First-principles data

Ca single atom on freestanding graphene with a one-hexagon pore whose 6 edge atoms are singly passivated by F by r²SCAN+rVV10 (remark: this method missed its lab check; a lower state that displaces an atom of the sheet isn't counted) → E<sub>b</sub> at the lowest-energy site, relative to the free atom (positive = bound) 2.27 eV, ΔE at the most stable site vs. bulk Ca -0.04 eV, energy relative to an adatom on the pristine sheet at its deepest site -1.08 eV
Mo [Im-3m, No. 229], substitutional Cu-Cl pair (both on Mo sites), 108-site supercell, 2.98 Å apart, on lattice sites 2.73 Å apart, sharing no host neighbours by r2SCAN meta-GGA (remark: this method missed its lab check on indium's pairs in Cu and Ag) → pair binding energy (positive when binding is favorable) 0.162 eV
Cu [Fm-3m, No. 225], Ir_Cu + O_i defect complex, 108-site supercell, 2.08 Å apart, sharing 4 host neighbours, O beside 5 Cu by RPBE on rescaled r²SCAN geometries (remark: not checked against measurements) → pair binding energy (positive when binding is favorable) -0.438 eV
one Cd atom on free-standing pristine monolayer 1T-HfS2 by RPBE on r²SCAN+rVV10 geometries (remark: the same calculation in r2SCAN+rVV10 missed its lab check) → E<sub>b</sub> at the lowest-energy site, relative to the free atom (positive = bound) -0.18 eV
one Nb atom on free-standing monolayer 1H-MoSe2 with two neighbouring empty Se columns by HSE06+rVV10 on r²SCAN+rVV10 geometries (remark: the same calculation in r2SCAN+rVV10 missed its lab check; at its deepest site the atom has taken the place of one Mo, which it pushed off) → E<sub>b</sub> at the lowest-energy site, relative to the free atom (positive = bound) 6.80 eV, energy relative to an adatom on the pristine sheet at its deepest site -4.53 eV
Ru [P6<sub>3</sub>/mmc, No. 194], N_i–P_Ru defect pair, 96-site supercell, 1.67 Å apart, sharing no host neighbours, N beside 3 Ru by r2SCAN meta-GGA (remark: not checked against measurements; the interaction reaches far, so further shells and periodic images may matter) → pair binding energy (positive when binding is favorable) 1.155 eV
single Si atom on free-standing 1L h-BN with a four-atom vacancy of one N plus its three first neighbours by HSE06-D3(BJ) on r²SCAN+rVV10 geometries (remark: barely checked against measurements) → E<sub>b</sub> (most stable site, vs. free atom, positive when bound) 9.41 eV, deepest-site energy referenced to an adatom on the defect-free sheet -8.63 eV
one Pb atom on free-standing monolayer 1T-TiS2 with one S vacancy in the upper face by HSE06+rVV10 on r²SCAN+rVV10 geometries (remark: the same calculation in r2SCAN+rVV10 missed its lab check) → E<sub>b</sub> at the lowest-energy site, relative to the free atom (positive = bound) 3.06 eV, ΔE<sub>TS</sub> for atom permeation, referenced to the gas-phase atom 0.49 eV, energy relative to an adatom on the pristine sheet at its deepest site -0.04 eV, energy change from an adatom on the pristine sheet to the transition state for crossing the sheet 3.51 eV
NiSi [Pnma, No. 62], defect complex of Ga_Si with off-centre O_Ni, MnP type structure, 96-site supercell, 1.96 Å apart, on lattice sites 2.36 Å apart, sharing no host neighbours, O beside 2 Si by r2SCAN meta-GGA (remark: not checked against measurements; may include binding to the vacancy beside O) → pair binding energy (positive when binding is favorable) -0.187 eV
Ca single atom + V_Se(top) in free-standing 1H-WSe<sub>2</sub> monolayer by RPBE on r²SCAN+rVV10 geometries (remark: the same calculation in r2SCAN+rVV10 missed its lab check) → E<sub>b</sub> at the lowest-energy site, relative to the free atom (positive = bound) 2.33 eV, ΔE<sub>TS</sub> for atom permeation, referenced to the gas-phase atom 3.88 eV, energy relative to an adatom on the pristine sheet at its deepest site -2.28 eV, energy change from an adatom on the pristine sheet to the transition state for crossing the sheet 3.94 eV
one Y atom on free-standing monolayer 1H-MoS2 with Re in place of one Mo by HSE06+rVV10 on r²SCAN+rVV10 geometries (remark: the same calculation in r2SCAN+rVV10 missed its lab check; a lower state that displaces an atom of the sheet isn't counted) → E<sub>b</sub> at the lowest-energy site, relative to the free atom (positive = bound) 3.39 eV, energy relative to an adatom on the pristine sheet at its deepest site -0.80 eV
single Zr atom on Se-deficient freestanding monolayer 1T-HfSe<sub>2</sub>, with a closest pair of Se atoms removed from the top and bottom surfaces by r²SCAN+rVV10 (remark: this method missed its lab check; the empty opening is metastable) → E<sub>b</sub> at the lowest-energy site, relative to the free atom (positive = bound) 5.12 eV, ΔE<sub>TS</sub> for atom permeation, referenced to the gas-phase atom -3.91 eV, ΔE at the most stable site vs. bulk Zr 0.83 eV, ΔE<sub>TS</sub> for passing through the sheet (ref. bulk Zr) 2.05 eV, energy relative to an adatom on the pristine sheet at its deepest site -0.65 eV, energy change from an adatom on the pristine sheet to the transition state for crossing the sheet 0.57 eV